Computed values

[HISS] near-interface O vacancy in GeO2/Ge(111), within a-GeO2, 2.3 Å beyond interface 1, first shell of 2 Ge (remark: one site in one model; one charge is only metastable; the same calculation in HSE06 missed its lab check): transition level above valence band of Ge (+2/+1) = -0.44 eV, transition level above valence band of Ge (+2/0) = -0.65 eV, transition level above valence band of Ge (+1/0) = -0.87 eV